First-principles data

r2SCAN gives tetragonal Sc5IrPd4 (#123) a number of electrons in occupied 3d states per Sc atom of 1.8, a Sc 3d-band center vs. EF (occupied states) of -2.64 eV, a number of electrons in occupied 5d states per Ir atom of 8.1, an Ir 5d-band center vs. EF (occupied states) of -3.17 eV, a number of electrons in occupied 4d states per Pd atom of 9.3 and a Pd 4d-band center vs. EF (occupied states) of -3.73 eV.
r2SCAN gives YMg9Cu2 (I41/amd) a 450 nm reflectance of 72 %, a 550 nm reflectance of 69 %, a 633 nm reflectance of 72 % and a 650 nm reflectance of 73 %.
r2SCAN+rVV10 predicts that rhombohedral Ag3IrBr8 (#166) has a small-sphere absorption in water over the 400–700 nm range of 5.8 μm²/μm³ and a small-sphere absorption in water over the 700–1350 nm range of 8.6 μm²/μm³.
HSE06 gives Cs3HgCl5 (Pnma) a theoretical Eg^dir of 4.25 eV, a bandgap calculated with spin–orbit coupling (SOC) of 4.23 eV and a theoretical smallest direct gap including spin–orbit coupling (SOC) of 4.23 eV.
r2SCAN gives monoclinic Hf2PtGe2 (#12) an ε1 at 633 nm of 7.3 and an imaginary part of the dielectric constant at a wavelength of 633 nm of 20.
r2SCAN+rVV10 predicts that tetragonal RbKSnCl4 (#107) has a theoretical Eg^dir of 1.63 eV and a bandgap calculated with spin–orbit coupling (SOC) of 1.45 eV.
r2SCAN gives monoclinic Ga4Sn (#12) a number of electrons in occupied 4s states per Ga atom of 1.1, a Ga 4s-band center vs. EF (occupied states) of -6.30 eV, a number of electrons in occupied 4p states per Ga atom of 2.0, a Ga 4p-band center vs. EF (occupied states) of -3.97 eV, a number of electrons in occupied 5s states per Sn atom of 1.6 and a Sn 5s-band center vs. EF (occupied states) of -6.24 eV.
r2SCAN predicts that the 155Gd nuclear gamma resonance (NGR) spectrum of monoclinic GdSb3O9 (#11) has an isomer shift δ at the Gd site referred to a source embedded in SmPd3 of 0.56 mm/s, a nuclear quadrupole coupling constant of gadolinium of 4.26 mm/s, an electric field gradient Vzz at Gd of 9.68 ×10²¹ V/m² and a Gd quadrupolar asymmetry parameter ηQ of 0.71.
r2SCAN gives orthorhombic RbNpWO6 (#74) an electron band mass of 1.40 m0.
r2SCAN+rVV10 predicts that SnSbTeSe2 (P21/m) has a distance between the nearest tin and selenium atoms of 2.73 Å, a distance between the nearest antimony and selenium atoms of 2.74 Å and a distance between the nearest antimony and tellurium atoms of 3.05 Å.
r2SCAN predicts that orthorhombic La3TaN4 (#31) has a number of electrons in occupied 5d states per La atom of 1.5, a La 5d-band center vs. EF (occupied states) of -3.38 eV, a number of electrons in occupied 4f states per La atom of 0.2, a La 4f-band center vs. EF (occupied states) of -2.76 eV, a number of electrons in occupied 5d states per Ta atom of 2.8 and a Ta 5d-band center vs. EF (occupied states) of -4.76 eV.
r2SCAN predicts that monoclinic La2PdGa2 (#12) has an intraband plasma frequency of 2.50 eV, a Fermi velocity vF (rms) of 3.10 ×10⁵ m/s, a ρλ of 26.8 ×10⁻¹⁶ Ω m², an ωp,min of 1.70 eV, a largest intraband plasma frequency of 3.28 eV and a ρ0λ along the best axis of 16.4 ×10⁻¹⁶ Ω m².
r2SCAN gives rhombohedral Ti6VIn (#166) an electronic DOS at the Fermi energy of 0.71 per eV per atom.
r2SCAN predicts that monoclinic FeRh2Se4 (#8) has an electric field gradient Vzz at Fe of -8.18 ×10²¹ V/m² and a Fe quadrupolar asymmetry parameter ηQ of 0.84.
r2SCAN predicts that orthorhombic Zr2AlSi (#38) has an ε1 at 633 nm of 6.4 and an imaginary part of the dielectric constant at a wavelength of 633 nm of 16.
r2SCAN predicts that Ba2In15Bi2 (R-3m) has a Ba 5d PDOS at EF (states/eV/Ba atom) of 0.34, an In 5s PDOS at EF (states/eV/In atom) of 0.11, an In 5p PDOS at EF (states/eV/In atom) of 0.31, a Bi 6s PDOS at EF (states/eV/Bi atom) of 0.041 and a Bi 6p PDOS at EF (states/eV/Bi atom) of 0.50.
r2SCAN shifted to the HSE06 gap gives K2Po(OH)6 (R-3) a threshold energy for direct absorption of 1 per micrometer of 4.50 eV, a theoretical offset of the absorption onset above the band gap of 0.15 eV, a threshold energy for direct absorption of 10 per micrometer of 4.83 eV, a direct optical absorption coefficient α at λ = 589 nm of 0.00 per μm and a theoretical maximum power conversion efficiency of a 0.5 μm thick solar cell from direct absorption of 0.0 %.
r2SCAN predicts that Sr2Pd4AuSn3 (P-4m2) has an intraband plasma frequency of 4.88 eV, a Fermi velocity vF (rms) of 6.77 ×10⁵ m/s, a ρλ of 14.3 ×10⁻¹⁶ Ω m², an ωp,min of 3.57 eV, a largest intraband plasma frequency of 5.42 eV and a ρ0λ along the best axis of 11.5 ×10⁻¹⁶ Ω m².
r2SCAN+rVV10 predicts that monoclinic RbHf2Cl9 (#13) has a magnitude of the Hf quadrupole coupling constant of 328 MHz and a max. NQR freq. (Hf) of 66.7 MHz.
r2SCAN+rVV10 predicts that monoclinic C4H4Al2Br6N2 (#14) has an electron m* at 2° relative to the c axis of 8.3 m0 and an electron effective mass along the b axis of 22 m0.
r2SCAN predicts that orthorhombic LaPd3Al5 (#63) has a theoretical energy gap of 0.00 eV.
r2SCAN predicts that rhombohedral Li2PaIrO6 (#148) has an atomic volume of 11.5 Å³/atom.
r2SCAN predicts that ZrNi5Al4 (P4/mmm) has an unscreened Drude ħω_p of 6.18 eV, a minimum principal-axis bare plasma energy ħω_p,min of 4.94 eV, a ħω of the lowest plasmon of 17.84 eV, a plasmonic quality factor −ε1/ε2 at 633 nm of 0.12, a solar absorptance of an opaque sample of 39 % and a visible light transmittance of a 10 nm film of 39 %.
r2SCAN gives CaIrInGa (Cmc21) an average Bader charge of Ca of 1.39 e, an average Bader charge of Ir of -1.60 e, an average Bader charge of In of 0.12 e and an average Bader charge of Ga of 0.10 e.